Calculated properties

formula  symmetry  case  theory  remark  result
4H-CSi  P63mc  substitutional Cr impurity at the C site (Cr_C), 4H polytype, quasi-cubic (k) C site, neutral, 2 unpaired electrons, Cr relaxed off the site, like an interstitial beside a vacancy, 1e20 defects/cm³, averaged over directions  PBEsol (partly with r²SCAN force constants) + T-matrix and Boltzmann transport  the same calculation in r2SCAN missed its lab check; leaves out scattering by the defect's spin or reorientation; from a small supercell, whose images affect the defect strongly  κL (300 K, boundary MFP 20 nm) 20.9 W/m-K; κL (300 K, boundary MFP 100 nm) 38.6 W/m-K; κL (300 K, boundary MFP 1000 nm) 65.8 W/m-K
AlN  -  substitutional Pd impurity at the Al site (Pd_Al), charge -3, no free-carrier scattering, 1e20 defects/cm³, averaged over directions  HSE06 (partly with r²SCAN force constants) + T-matrix and Boltzmann transport  the same calculation in r2SCAN missed its lab check on dopants that give free carriers; from a small supercell, whose images affect the defect strongly; rough, as an atom is too loosely held to be harmonic  κL (300 K, defect mass perturbation only) 148 W/m-K
GaInO4Zn  R3m  substitutional As impurity at the Ga site (As_Ga), ordered model, charge +2, no free-carrier scattering, 1e20 defects/cm³  PBEsol (partly with r²SCAN force constants) + T-matrix and Boltzmann transport  the same calculation in r2SCAN missed its lab check on dopants that give free carriers; the defect's scattering is probably a little low; the real, disordered material conducts heat much less well  c-axis lattice thermal conductivity κL at room temperature 15.8 W/m-K
AsIn  -  substitutional W impurity at the In site (W_In), charge +1, 2 unpaired electrons, no free-carrier scattering, 1e20 defects/cm³  PBEsol (partly with r²SCAN force constants) + T-matrix and Boltzmann transport  the same calculation in r2SCAN missed its lab check on dopants that give free carriers; the defect's scattering is probably a little low; leaves out scattering by the defect's spin or reorientation; the host's gap nearly or wholly closes in this functional  κL (300 K, boundary MFP 20 nm) 2.57 W/m-K; κL (300 K, boundary MFP 100 nm) 5.03 W/m-K; κL (300 K, boundary MFP 1000 nm) 9.33 W/m-K
TeZn  -  substitutional Ge impurity at the Zn site (Ge_Zn), neutral, 1e20 defects/cm³  PBEsol (partly with r²SCAN force constants) + T-matrix and Boltzmann transport  the same calculation in r2SCAN missed its lab check; from a small supercell, whose images affect the defect strongly  κL (300 K, defect mass perturbation only) 21.6 W/m-K; lattice thermal conductivity κL at room temperature including only the force-constant perturbation of the defect 7.18 W/m-K
BN  F-43m  interstitial Ti, neutral  HSE06 (partly with r²SCAN force constants) + T-matrix and Boltzmann transport  the same calculation in r2SCAN missed its lab check; from a small supercell, whose images affect the defect strongly  κ_lat(300 K) at a defect concentration of 1×10¹⁷ cm⁻³ 900 W/m-K; phononic thermal conductivity at room temperature with 1 × 10¹⁸ defects per cubic centimeter 863 W/m-K; phonon contribution to the thermal conductivity at room temperature with 1 × 10¹⁹ defects per cm³ 656 W/m-K; lattice thermal conductivity at room temperature for a defect concentration of 1 × 10²⁰ cm⁻³ 294 W/m-K; κph (T = 300 K, n_def = 1 × 10²¹ cm⁻³) 98.6 W/m-K
cubic diamond (C)  -  Fe in an interstitial position (Fe_i), charge +2, no free-carrier scattering, 1e20 defects/cm³  r²SCAN + T-matrix and Boltzmann transport  this method missed its lab check on dopants that give free carriers  phonon thermal conductivity at room temperature including only the defect's force-constant perturbation and not its mass 418 W/m-K